Within r²SCAN+SOC, TiCuGe [P4/nmm] is found to have a volume per atom of 14.5 Å³/atom. Pt9AlGa2 intermetallic [P-3m1, trigonal] was studied in PBEsol, where its heat of formation equals -0.54 eV per atom. the strontium nickel silicide SrNi2Si2 [I4/mmm, tetragonal] was studied in PBEsol, where its elastic stiffness c33 equals 109.7 GPa, its elastic stiffness c44 equals 65.70 GPa, its polarization-averaged intraband plasma energy equals 5.352 eV, its ωp (basal plane) equals 5.404 eV, its c-axis Drude plasma frequency equals 5.247 eV and its orientation-averaged ρλ product equals 9.585 10⁻¹⁶ Ω m². Within PBEsol+D3, the cesium zinc phosphide CsZnP [P6_3/mmc, hexagonal] is found to have a calculated smallest direct gap of 0.654 eV. Cd3HgS2Te2 [P3m1, trigonal] was studied in MACE-MPA-0 (machine-learned potential), where its frequency of the lowest Γ-point optical mode (negative values denote imaginary frequencies) equals 22.91 cm-1. Within rVV10, BaSrAu intermetallic [P2/m, monoclinic] is found to have a N(E) within ~0.4 eV of EF of 0.830 states/eV per atom. Sc2BiO2 [I4/mmm] was studied in OFR2, where its volume per atom equals 16.8 Å³/atom. Within MS-PBEl, the tungsten titanium carbide WTiC2 [Amm2, orthorhombic] is found to have a N(E) within ~0.2 eV of EF of 0.435 states/eV per atom. Within HISS, Zr3Ti3Ge2As [P-62m, hexagonal] (under biaxial strain of +2% in the (0001) plane) (remark: doubtful) is found to have a strain energy Es of 11.34 meV atom⁻¹. the lanthanum cobalt silver silicide LaCoAgSi2 [F222, orthorhombic] was studied in HSE06, where its volume per atom equals 18.4 Å³/atom. the lanthanum gallium antimonide LaGa2Sb [P4/mmm, tetragonal] was studied in HSE06, where its volume per atom equals 24.1 Å³/atom. Within r2SCAN, Sr2Mg2Ag2Si3Ge [C2] is found to have a ρ of 4.649 g/cm³, a mean nearest-neighbour (NN) spacing of 2.689 angstrom, a cell parameter a of 6.202 angstrom, a b of 11.08 angstrom, a unit-cell parameter c of 6.200 angstrom and a conventional-cell β of 90.33 °.